First-principles data

the gas-phase dissociative ionization e⁻ + MoO2Cl(OEt) → MoO2Cl + OEt⁺ (rearranged) + 2 e⁻ was studied in CCSD(T)//ωB97X-D3(BJ) (remark: not checked against measurements; some of this molecule's thresholds have a large triples correction), where its 0 K thermochemical threshold energy equals 10.59 eV. Within HSE06 ΔSCF on r2SCAN+rVV10 geometries, a surface O atom (bonded to H and Hf, and to Mo of the adsorbate; 0.1 Å below the adsorbate-free surface's top heavy atom) beside intact adsorbed MoO2Cl2 on amorphous HfO₂ surface with OH at an areal density of 6.7 nm⁻² (coverage 0.84 per nm²) (remark: its lab check passed, but had no case like this; one small patch, and a learned potential made the glass) is found to have an O 1s core-electron binding energy (CEBE) from the adsorbate-free substrate's vacuum level on a scale anchored to one measured line of 536.22 eV and an O 1s relative binding energy (substrate line set to zero) of 1.87 eV.